First-principles data

Si3N4(0001) (β phase, NH2: 6.0 nm⁻², NH: 6.0 nm⁻²), C atom (in C12H27HfO3; bonded to O and 3 C; one of 3 alike) of the adsorbed product of the step N-H* + Hf(OtBu)4 → N-Hf(OtBu)3* + tBuOH, adsorption density 0.67 nm⁻²
functional: PBEsol ΔSCF on r²SCAN+rVV10 geometries
remark: its lab check passed, but had no case like this; the product may have lower forms
core-level C 1s binding energy (from the vacuum level of the adsorbate-free surface, calibrated to one measured line): 290.76 eV

the aqueous cleavage of the Si-Si bond of Si(OH)3-SiH2BH3⁻ (a cluster model of boron-doped silicon) by F⁻, 3 further explicit waters, etchant at 1 mol/L, associative path
functional: LC-ωPBE-D3(BJ)/SMD//B3LYP-D4
remark: this method missed its lab check; continuum solvation is poor at so high a charge
Gibbs energy barrier at 25 °C (largest rise from the reactants or any minimum reached first): 135.7 kJ/mol
log10 of the Eyring rate per bond in s⁻¹ (25 °C, 1 mol/L of etchant): -11.0

reaction O2* → 2 O* on Ru(0001) precovered with 1.3 dmbd per nm², 1.59 nm² cell, dmbd: 2,3-dimethylbutadiene
functional: r²SCAN+rVV10//rev-vdW-DF2
remark: the same calculation in rev-vdW-DF2 missed its lab check on clean surfaces' barriers
reverse activation barrier from the separately adsorbed products: 4.32 eV

single gas-phase pair of neutral H and Li atoms, best candidate found for the electronic ground state
functional: scalar-relativistic r²SCAN
highest occupied orbital energy (0.6 Å apart): -3.90 eV
highest occupied orbital energy (0.7 Å apart): -4.13 eV
highest occupied orbital energy (0.8 Å apart): -4.34 eV
highest occupied orbital energy (0.9 Å apart): -4.50 eV
highest occupied orbital energy (1 Å apart): -4.59 eV
highest occupied orbital energy (1.1 Å apart): -4.64 eV